Calculated properties

r²SCAN+rVV10 gives a Sn atom (bonded to 3 N, and to As of the surface) of intact adsorbed Sn(NMe2)4 on clean (110)-oriented GaAs surface (surface concentration Γ = 0.74 nm⁻²) (remark: partly dissociated, with a bond stretched by over 18%) a smallest bonded Sn–N distance of 2.05 Å, a longest Sn–N bond length of 2.19 Å, a Sn–As(surf) bond length of 2.65 Å and a height relative to the topmost heavy atom of the surface before adsorption of 2.2 Å.